TS1 of Ti-O bond cleavage in the TiO2 cluster model Ti(OH)3-OTi(OH)3 by H2O2 in water, with the O-O bond of H2O2 retained, 3 further explicit waters, etchant at 1 mol/L, a path on which the metal first binds the new group; at this point: Ti-O forms; ωB97M-V/SMD//B3LYP-D4; Wiberg bond index (WBI) for the Ti-O bond to the departing group 1.19
intermediate IM2 in the Ti-O bond-breaking reaction of HF2⁻(aq) with the TiO2 model cluster Ti(OH)3-OTi(OH)3, 1 further explicit water, etchant at 1 mol/L, a path on which the metal first binds the new group; at this point: with the bond whole and a new group other than water on the metal; ωB97M-V/SMD//B3LYP-D4; Wiberg bond index (WBI) for the Ti-O bond to the departing group 0.62; IAO-derived charge of the titanium center 1.48 e; charge of the departing O atom in the intrinsic atomic orbital basis -0.78 e